Calculated properties

According to HSE06, FeCo (space group Pmma) (remark: not the ground state) has a calculated bandgap of 0.00 eV. Experimentally, FeCo (phase not stated) has a band gap of 0 eV (metallic, no gap).
According to HSE06, Co2MgCa2 (space group Immm) (remark: doubtful: the run may have ended in a false, metastable or unconverged electronic or spin state) has a net spin moment of 0.64 μB/atom.